Calculated properties

crystal; system; functional; remark; result
initially bare Mo(100), after adsorbing 7.6 F per nm²; reaction HF(g) → F(surface) + 1/2 H2(g), 0.79 nm² cell; r²SCAN+rVV10; "this method missed its lab check; r2SCAN+rVV10's magnetism here may be an artefact"; average reaction energy from zero to this coverage -1.79 eV
initially bare amorphous HfO2, after adsorbing 0.8 HF per nm²; reaction HF(g) → HF(surface, split or whole), 1.20 nm² cell; r²SCAN+rVV10; "not checked against measurements; one patch of a glass that a learned potential made"; average reaction energy from zero to this coverage -2.87 eV
initially bare wurtzite ZnO(10-10), after adsorbing 8.9 HF per nm²; reaction HF(g) → HF(surface, split or whole), 1.34 nm² cell; RPBE//r²SCAN+rVV10; "not checked against measurements; a rebuilt layer, which a real surface needn't reach"; "average reaction energy from zero to this coverage -1.04 eV; coverage-averaged reaction energy, 6.0 nm⁻² → this coverage -0.89 eV"
initially clean α-Al2O3(0001) surface with 2.9 O atoms per nm² each replaced by 2 Cl; reaction O(surface) + 2 HCl(g) → 2 Cl(surface) + H2O(g), 1.37 nm² slab cell; RPBE//r²SCAN+rVV10; not checked against measurements; "average reaction energy from zero to this coverage -1.42 eV; coverage-averaged reaction energy, 0.7 nm⁻² → this coverage -1.22 eV"
clean NiAl(110) surface after uptake of 4.3 F atoms/nm²; reaction HF(g) → F(surface) + 1/2 H2(g), 0.92 nm² slab cell; rev-vdW-DF2//r²SCAN+rVV10; "r2SCAN+rVV10 missed its lab check; a rebuilt layer, which a real surface needn't reach"; average reaction energy from zero to this coverage -1.23 eV
initially clean Al(110) after adsorption of 13.3 I atoms per nm²; reaction HI(g) → I(surface) + 1/2 H2(g), 0.90 nm² slab cell; r²SCAN+rVV10; "this method missed its lab check; a rebuilt layer, which a real surface needn't reach"; average reaction energy from zero to this coverage -1.16 eV
initially bare β-Si3N4(10-10) surface after substitution of 3 Cl for each of 4.5 N atoms per nm²; reaction N(surface) + 3/2 Cl2(g) → 3 Cl(surface) + 1/2 N2(g), 1.32 nm² slab cell; HSE06//r²SCAN+rVV10; "not checked against measurements; a rebuilt layer, which a real surface needn't reach"; average reaction energy from zero to this coverage -5.75 eV
clean InP(110) surface after uptake of 10.9 Cl atoms/nm²; reaction HCl(g) → Cl(surface) + 1/2 H2(g), 1.47 nm² slab cell; rev-vdW-DF2//r²SCAN+rVV10; "r2SCAN+rVV10 missed its lab check on metals; a rebuilt layer, which a real surface needn't reach"; average reaction energy from zero to this coverage -0.72 eV
α-SiO2(0001) (quartz, bare siloxane termination + 4.9 adsorbed HF per nm²); reaction HF(g) → HF(surface, split or whole), 1.44 nm² slab cell; HSE06//r²SCAN+rVV10; "not checked against measurements; a rebuilt layer, which a real surface needn't reach"; "average reaction energy from zero to this coverage -1.20 eV; coverage-averaged reaction energy, 3.5 nm⁻² → this coverage -1.43 eV"
initially clean Cu(111) after adsorption of 9.1 Br atoms per nm²; reaction HBr(g) → Br(surface) + 1/2 H2(g), 0.66 nm² slab cell; r²SCAN+rVV10; "this method missed its lab check; a rebuilt layer, which a real surface needn't reach"; average reaction energy from zero to this coverage -1.07 eV
rearranged form of bare C54-TiSi2(001), after adsorbing 7.7 H per nm²; reaction 1/2 H2(g) → H(surface), 1.57 nm² slab cell; r²SCAN+rVV10; "not checked against measurements; a rebuilt layer, which a real surface needn't reach"; "average reaction energy from zero to this coverage -0.19 eV; coverage-averaged reaction energy, 5.1 nm⁻² → this coverage -0.15 eV"
H/NiSi(010) (coverage 10.6 atoms nm⁻², clean starting surface, Pnma cell with b shortest); reaction 1/2 H2(g) → H(surface), 1.13 nm² slab cell; r²SCAN+rVV10; "not checked against measurements; a rebuilt layer, which a real surface needn't reach; the starting surface has a lower form"; "average reaction energy from zero to this coverage -0.46 eV; coverage-averaged reaction energy, 7.1 nm⁻² → this coverage -0.27 eV"
initially bare Rh(100), after adsorbing 10.5 O per nm²; reaction 1/2 O2(g) → O(surface), 1.15 nm² cell; RPBE//r²SCAN+rVV10; "r2SCAN+rVV10 missed its lab check; a rebuilt layer, which a real surface needn't reach"; "average reaction energy from zero to this coverage -1.33 eV; coverage-averaged reaction energy, 7.0 nm⁻² → this coverage -0.82 eV"
initially bare RuAl(110), after adsorbing 4.0 O per nm²; reaction O(g) → O(surface), 1.00 nm² cell; r²SCAN+rVV10; "this method missed its lab check; r2SCAN+rVV10's magnetism here may be an artefact; this coverage is unstable against its neighbours, or a lower structure was missed"; average reaction energy from zero to this coverage -6.13 eV
fluorine-modified amorphous InGaZnO4 (bare starting surface, 3.4 substitutions/nm², each replacing one O with 2 F); reaction O(surface) + F2(g) → 2 F(surface) + 1/2 O2(g), 1.16 nm² slab cell; rev-vdW-DF2//r²SCAN+rVV10; "not checked against measurements; a rebuilt layer, which a real surface needn't reach; one patch of a glass that a learned potential made"; average reaction energy from zero to this coverage -4.71 eV
HCl-adsorbed bixbyite In2O3(111) (3.4 HCl/nm², initially bare); reaction HCl(g) → HCl(surface, split or whole), 1.78 nm² slab cell; RPA@PBEsol//r²SCAN+rVV10; not checked against measurements; average reaction energy from zero to this coverage -1.79 eV
initially clean m-ZrO2(-111) with an adsorbed HBr density of 5.3 × 10¹⁴ cm⁻²; reaction HBr(g) → HBr(surface, split or whole), 1.33 nm² slab cell; RPA@PBEsol//r²SCAN+rVV10; "not checked against measurements; a rebuilt layer, which a real surface needn't reach"; average reaction energy from zero to this coverage -1.54 eV
initially bare diamond(100), with symmetric dimers (2×1), after adsorbing 11.9 F per nm²; reaction 1/2 F2(g) → F(surface), 1.01 nm² cell; RPBE//r²SCAN+rVV10; "r2SCAN+rVV10 missed its lab check on metals; r2SCAN+rVV10's magnetism here may be an artefact"; "average reaction energy from zero to this coverage -3.33 eV; coverage-averaged reaction energy, 7.9 nm⁻² → this coverage -3.03 eV"
H-capped Si0.5Ge0.5(100)-(2×1) (one H per dimer atom) after uptake of 1.6 HCl per nm²; reaction HCl(g) → HCl(surface, split or whole), 1.23 nm² slab cell; rev-vdW-DF2//r²SCAN+rVV10; "r2SCAN+rVV10 missed its lab check on metals; a rebuilt layer, which a real surface needn't reach; one random arrangement of the alloy"; "average reaction energy from zero to this coverage -0.90 eV; coverage-averaged reaction energy, 0.8 nm⁻² → this coverage -0.87 eV"
initially clean Ir(111) after adsorption of 3.9 Br atoms per nm²; reaction HBr(g) → Br(surface) + 1/2 H2(g), 0.76 nm² slab cell; RPBE//r²SCAN+rVV10; r2SCAN+rVV10 missed its lab check; average reaction energy from zero to this coverage -0.68 eV
originally unterminated anatase TiO2(101) in which 2.6 oxygen atoms per nm² have each been exchanged for 2 fluorine; reaction O(surface) + 2 HF(g) → 2 F(surface) + H2O(g), 1.16 nm² slab cell; RPBE//r²SCAN+rVV10; not checked against measurements; "average reaction energy from zero to this coverage -1.05 eV; coverage-averaged reaction energy, 1.7 nm⁻² → this coverage -1.03 eV"
initially clean Ru(0001) after adsorption of 15.9 O atoms per nm²; reaction 1/2 O2(g) → O(surface), 0.76 nm² slab cell; RPBE//r²SCAN+rVV10; r2SCAN+rVV10 missed its lab check; "average reaction energy from zero to this coverage -1.77 eV; coverage-averaged reaction energy, 11.9 nm⁻² → this coverage -0.97 eV"
initially bare TiN(100), after replacing 5.6 N per nm² by 2 O each; reaction N(surface) + O2(g) → 2 O(surface) + 1/2 N2(g), 0.71 nm² slab cell; RPBE//r²SCAN+rVV10; "not checked against measurements; a rebuilt layer, which a real surface needn't reach"; average reaction energy from zero to this coverage -5.57 eV
initially clean Ni(111) after adsorption of 4.8 Cl atoms per nm²; reaction Cl(g) → Cl(surface), 0.62 nm² slab cell; rev-vdW-DF2//r²SCAN+rVV10; "r2SCAN+rVV10 missed its lab check; its electronic state is in doubt"; average reaction energy from zero to this coverage -3.60 eV